rhombohedral CsICl6 [R-3m, No. 166] by r2SCAN -> lowest optical phonon at the zone centre (negative if imaginary) -27.20 cm⁻¹, mean electronic relative permittivity 3.550, long-wavelength refractive index (mean over directions) 1.884, birefringence (extraordinary less ordinary index) 0.112
Ag4Pb2S2Te3Se [P1] by PBEsol -> lowest optical phonon at the zone centre (negative if imaginary) 19.65 cm⁻¹
Ru2IrAg [Pmmm] by PBEsol -> lowest optical phonon at the zone centre (negative if imaginary) 116.7 cm⁻¹, electron-phonon coupling constant λ 0.528, electrons' mean free path at 300 K 4.132 nm
Sc2HfN [Immm], +2.4% biaxial strain in the (001) plane, other dimensions held by PBEsol -> lowest optical phonon at the zone centre (negative if imaginary) 146.1 cm⁻¹
trigonal Na6OSe2 [P-3m1, No. 164] by HSE06 -> lowest optical phonon at the zone centre (negative if imaginary) -60.93 cm⁻¹
SiC [P3m1], -1.5% uniaxial strain along [11-20] by HSE06 -> lowest optical phonon at the zone centre (negative if imaginary) 169.5 cm⁻¹
tetragonal CaIrSn intermetallic [P4/nmm, No. 129] by PET-OMAD-S (machine-learned potential) -> lowest optical phonon at the zone centre (negative if imaginary) 84.42 cm⁻¹
tetragonal V2Te (vanadium telluride) [P4/nmm, No. 129] by vdW-DF3-opt1 -> lowest optical phonon at the zone centre (negative if imaginary) 30.15 cm⁻¹
monoclinic Sr3Ca5As4 (strontium calcium arsenide) [C2, No. 5] by PBEsol -> lowest optical phonon at the zone centre (negative if imaginary) 21.16 cm⁻¹
TaCo2Al [Fm-3m], -2.25% biaxial strain in the (001) plane, other dimensions held by HSE06 -> lowest optical phonon at the zone centre (negative if imaginary) 213.0 cm⁻¹
trigonal MgCdZnO3 (magnesium cadmium zinc oxide) [P-3m1, No. 164], uniaxially strained by -2% along [0001] by r²SCAN+D4 -> lowest optical phonon at the zone centre (negative if imaginary) 64.60 cm⁻¹, mean electronic relative permittivity 4.393, long-wavelength refractive index (mean over directions) 2.096
tetragonal Ni7Al intermetallic [I4/mmm, No. 139], (100) biaxial strain, ε = +1.5% by PET-OMat-S (machine-learned potential) -> lowest optical phonon at the zone centre (negative if imaginary) 136.8 cm⁻¹